DFT results

amorphous SiO2 film surface with an areal OH density of 4.1/nm², reaction O-H* + Ru(acac)3 → O-Ru(acac)2* + Hacac (Ru(acac)3 = tris(acetylacetonato)ruthenium) at a full inhibitor layer of acetic acid (bound by AcOH + OH* → C2H3O2* + H2O; 3.4 per nm²), 10 Pa gas pressure, 1.45 nm² cell by transition-state theory on r²SCAN+rVV10 (remark: not checked against measurements; an unconfirmed saddle; one patch of a glass that a learned potential made; the slab has a lower form; with estimated vibrations) => log10 of the reverse rate constant in s⁻¹ at 250 °C 8.4, log10 of the reaction probability at 250 °C -20.5